DFT results

DFT-r2SCAN predicts that the (100) surface of SrCu2Sb2 [P4/nmm] (6.8 Å film) has a γ_surf of 0.64 J/m².
PET-MAD-S 1.6+D3(BJ) (machine-learned potential) gives the (010) surface of NaBiS2 [Fdd2] (5.8 Å film) a γ_surf of 0.41 J/m².
DFT-r2SCAN predicts that the (100) surface of C54 TiGe2 [Fddd] (6.2 Å film) (remark: doubtful: it includes the strain energy of another functional's geometry) has a γ_surf of 1.63 J/m².
PET-MAD-S 1.6 (machine-learned potential) gives a (11-20)-oriented TaTiCN surface [R3m, no. 160] (6.1-Å-thick slab) a γ_surf of 3.26 J/m².
DFT-r2SCAN predicts that a (110)-oriented vacancy-ordered double perovskite PtCs2Br6 surface [Fm-3m, no. 225] (3.8-Å-thick slab) has a γ_surf of 0.14 J/m².
DFT-PBE gives a (110)-oriented VTa2C3 surface [I4/mmm, no. 139] (4.4-Å-thick slab) (remark: doubtful: it includes the strain energy of another functional's geometry) a γ_surf of 1.59 J/m².
DFT (LDA) gives a (110)-oriented InNa surface [Pm-3m, no. 221] (13.4-Å-thick slab) (remark: doubtful: it includes the strain energy of another functional's geometry) a γ_surf of 0.49 J/m².
PET-OMAD-S (machine-learned potential) gives the (111) surface of K [Im-3m] (21.4 Å film) a γ_surf of 0.11 J/m². When K (Im-3m) is measured, the mean surface energy is 0.12 J/m².
MACE-MPA-0 (machine-learned potential) predicts that a (11-20)-oriented Al2GaIn2As5 surface [R3m, no. 160] (8.3-Å-thick slab) has a γ_surf of 0.49 J/m².
MACE-MPA-0 (machine-learned potential) gives a (11-20)-oriented NbZrN2 surface [P-6m2, no. 187] (9.2-Å-thick slab) a γ_surf of 2.01 J/m².
DFT-PBE gives a (10-10)-oriented α-quartz SiO2 surface [P3_121, no. 152] (10.0-Å-thick slab) (remark: doubtful: it includes the strain energy of another functional's geometry) a γ_surf of 1.98 J/m². In the lab, it shows a surface energy of 1 J/m² (quartz, single crystal, (10-10) face).
PET-OMat-S (machine-learned potential) predicts that a (0001)-oriented hexagonal GdCl3 surface (8.1-Å-thick slab) has a γ_surf of 0.00 J/m².
DFT-r2SCAN gives a (001)-oriented TiMgO3 surface [C2/m, no. 12] (12.7-Å-thick slab) a γ_surf of 0.71 J/m².
RPBE predicts that a (010)-oriented NiCo2Fe3 surface [Cmmm, no. 65] (5.8-Å-thick slab) (remark: doubtful: it includes the strain energy of another functional's geometry) has a γ_surf of 2.43 J/m².
DFT-PBE predicts that a (11-20)-oriented Li2Na2TeSe surface [R3m, no. 160] (9.4-Å-thick slab) (remark: doubtful: it includes the strain energy of another functional's geometry) has a γ_surf of 0.26 J/m².
MACE-MPA-0 (machine-learned potential) gives a (11-20)-oriented YLaO3 surface [P-3m1, no. 164] (7.6-Å-thick slab) a γ_surf of 1.08 J/m².
DFT (LDA) predicts that a (111)-oriented Fe surface [Fm-3m, no. 225] (21.6-Å-thick slab) (remark: doubtful: it includes the strain energy of another functional's geometry) has a γ_surf of 3.34 J/m². When Fe (phase not stated) is measured, the mean surface energy is 2.1 J/m² (generally measured just below melting point).
optB88-vdW gives a (110)-oriented tetragonal WSi2 surface (9.0-Å-thick slab) (remark: doubtful: it includes the strain energy of another functional's geometry) a γ_surf of 2.32 J/m².
DFT-PBEsol gives the (010) surface of Hf3C2N [Immm] (4.6 Å film) a γ_surf of 2.07 J/m².
PET-MAD-S 1.6 (machine-learned potential) predicts that the (100) surface of orthorhombic MgSiN2 [Pna21] (10.6 Å film) has a γ_surf of 2.05 J/m².
vdW-DF-C09 gives a (010)-oriented RuZrP surface [Pnma, no. 62] (7.7-Å-thick slab) (remark: doubtful: it includes the strain energy of another functional's geometry) a γ_surf of 2.87 J/m².
PBE+D3(BJ) predicts that the (11-20) surface of CdHgZnTe3 [P3m1] (4.5 Å film) (remark: doubtful: it includes the strain energy of another functional's geometry) has a γ_surf of 0.29 J/m².
DFT-PBEsol predicts that a (001)-oriented ZrOSe surface [P2_13, no. 198] (5.8-Å-thick slab) has a γ_surf of 1.07 J/m².
DFT-PBE gives a (110)-oriented PtLi2Sb surface [F-43m, no. 216] (13.5-Å-thick slab) a γ_surf of 0.61 J/m².
AM05 predicts that the (101) surface of MoCo [P4/mmm] (4.3 Å film) (remark: doubtful: it includes the strain energy of another functional's geometry) has a γ_surf of 3.00 J/m².
SevenNet-0 (machine-learned potential) predicts that a (010)-oriented AlCuPt surface [Ima2, no. 46] (6.5-Å-thick slab) has a γ_surf of 1.08 J/m².
DFT-PBE predicts that the (101) surface of RbFe2As2 [I4/mmm] (3.6 Å film) (remark: doubtful: it includes the strain energy of another functional's geometry) has a γ_surf of 0.79 J/m².
DFT-PBEsol predicts that the (010) surface of HfMoSi [Pnma] (5.2 Å film) has a γ_surf of 2.89 J/m².
SevenNet-0 (machine-learned potential) predicts that a (010)-oriented Nb2AsP surface [Pc, no. 7] (9.6-Å-thick slab) has a γ_surf of 1.38 J/m².
DFT-PBE gives a (010)-oriented TiW2ZrC4 surface [C2/m, no. 12] (7.8-Å-thick slab) a γ_surf of 2.91 J/m².
DFT-PBE predicts that a (010)-oriented BaSe2 surface [C2/c, no. 15] (9.6-Å-thick slab) (remark: doubtful: it includes the strain energy of another functional's geometry) has a γ_surf of 0.58 J/m².
PET-MAD-S 1.6 (machine-learned potential) gives a (110)-oriented chalcopyrite CdGeAs2 surface [I-42d, no. 122] (6.4-Å-thick slab) a γ_surf of 0.62 J/m².